Compound & Case & Method & Remark & Result \\
\hline
oxygen vacancy with adjacent nitrogen substitution (2 N for 2 O) close to the interface of amorphous SiO$_{2}$ on amorphous InGaZnO$_{4}$ (model 2) & 3.2 Å into the amorphous InGaZnO4 from interface 1 & HISS & one site in one model; the glass itself may hold the carrier; involves a charge at which two N have bonded as N2 or its anion; the defect moves or rebonds away from this site; a nearby site is lower; a lower state of another sort isn't counted; includes a wider rearrangement of the stack; an unsure charge correction; the same calculation in HSE06 missed its lab check & E(+6/0) − E$_{V}$, with E$_{V}$ of amorphous InGaZnO$_{4}$ 3.15 eV \\
an O vacancy with added Se near the interface of amorphous Al2O3 on amorphous InGaZnO4 & 0.2 Å into the amorphous InGaZnO4 from interface 1 & TASK & one site in one model; the glass itself may hold the carrier; the passivant doesn't stay bonded at the defect; includes a wider rearrangement of the stack; an unsure charge correction; its depth differs with its charge; the same calculation in HSE06 missed its lab check & E(+6/+4) − E$_{V}$, with E$_{V}$ of amorphous InGaZnO$_{4}$ 0.45 eV \\
interstitial oxygen near the interface between amorphous HfO$_{2}$ and the underlying amorphous InGaZnO$_{4}$ & 0.8 Å into the amorphous InGaZnO4 from interface 2, bonded to 1 Hf + 1 In + 1 O at charge +1, bonded to 1 Ga + 2 Hf at charge -2 & DFT-HSE06 & one site in one model; this method missed its lab check & E(+1/0) − E$_{V}$, with E$_{V}$ of amorphous InGaZnO$_{4}$ 1.61 eV; (+1/0) charge transition level below the CBM of amorphous InGaZnO$_{4}$ 1.01 eV; E(+1/0) − E$_{V}$, with E$_{V}$ of amorphous HfO$_{2}$ 1.08 eV; (+1/0) charge transition level below the CBM of amorphous HfO$_{2}$ 4.47 eV \\